Calculated properties

With transition-state theory on optB88-vdW//r2SCAN+rVV10, we obtain for tricarbonyl(trimethylenemethane)ruthenium adsorbed on a full inhibitor layer of (dimethylamino)dimethyl(octyl)silane (bound by SiMe2(nOct)(NMe2) → SiC12H28N* + ½ H2; 1.1 per nm²) on bare TiN(100) surface (1.78 nm² cell) (remark: not checked against measurements; with estimated vibrations) a log10 of the rate constant of molecular desorption in s⁻¹ (150 °C) of 10.8, a log10 of the rate constant of molecular desorption in s⁻¹ (250 °C) of 12.1 and a log10 of the rate constant of molecular desorption in s⁻¹ (350 °C) of 13.0.

Calculations on tetrakis(dimethylamido)hafnium adsorbed on a full inhibitor layer of aniline (bound by aniline → C6H6N* + ½ H2; 3.5 per nm²) on W(110), with half a layer of O in threefold hollows (2×1) (1.70 nm² cell) with transition-state theory on optB88-vdW//r2SCAN+rVV10 (remark: not checked against measurements; with estimated vibrations) yield a log10 of the rate constant of molecular desorption in s⁻¹ (150 °C) of 10.8 and a log10 of the rate constant of molecular desorption in s⁻¹ (250 °C) of 12.4.

With transition-state theory on HSE06-D3(BJ)//r2SCAN+rVV10, we obtain for (1-ethyl-1,4-cyclohexadiene)(ethylbenzene)ruthenium adsorbed on a full inhibitor layer of trimethoxy(propyl)silane (bound by Si(nPr)(OMe)3 + H* → SiC5H13O2* + CH4O; 2.8 per nm²) on amorphous SiO2 surface bearing 4.1 OH groups per nm² (1.45 nm² cell) (remark: not checked against measurements; one patch of a glass that a learned potential made; the slab has a lower form; with estimated vibrations) a log10 of the rate constant of molecular desorption in s⁻¹ (150 °C) of 11.9.

Calculations on tetrakis(dimethylamido)hafnium adsorbed on a full inhibitor layer of isopropanol (bound by iPrOH + OH* → C3H7O* + H2O; 5.0 per nm²) on amorphous HfO2 with 6.7 OH per nm² (1.19 nm² cell) with transition-state theory on r2SCAN+rVV10 (remark: not checked against measurements; one patch of a glass that a learned potential made; with estimated vibrations) yield a log10 of the rate constant of molecular desorption in s⁻¹ (150 °C) of 11.6.

Calculations on TiBr4 adsorbed on a full inhibitor layer of aniline (bound by aniline → C6H6N* + ½ H2; 5.4 per nm²) on clean Cu(111) surface (1.48 nm² cell) with transition-state theory on optB88-vdW//r2SCAN+rVV10 (remark: not checked against measurements; with estimated vibrations) yield a log10 of the rate constant of molecular desorption in s⁻¹ (250 °C) of 12.9.

Calculations on (2,4-dimethylpentadienyl)(ethylcyclopentadienyl)ruthenium adsorbed on a full inhibitor layer of ethanol (bound by EtOH → C2H5O* + ½ H2; 5.7 per nm²) on clean Ru(0001) surface (1.57 nm² cell) with transition-state theory on optB88-vdW//r2SCAN+rVV10 (remark: not checked against measurements; with estimated vibrations) yield a log10 of the rate constant of molecular desorption in s⁻¹ (150 °C) of 11.0 and a log10 of the rate constant of molecular desorption in s⁻¹ (250 °C) of 12.6.